DFT results

[r2SCAN+rVV10] Pt(MeCp)Me3 adsorbed on bare RuAl(110), not dissociated, surface concentration 1.00E14 cm-2 (remark: partly dissociated, with a bond stretched by over 18%; at best metastable, as a reacted form is lower in r2SCAN+rVV10): largest change in C-C bond length on adsorption = -0.066 Å
[r2SCAN+rVV10] Ti(OtBu)4 adsorbed on bare C54-TiSi2(001), not dissociated, surface concentration 0.64E14 cm-2 (remark: partly dissociated, with a bond stretched by over 18%; the thin slab distorts; the surface is metastable, as it has a lower form): largest change in C-C bond length on adsorption = 0.022 Å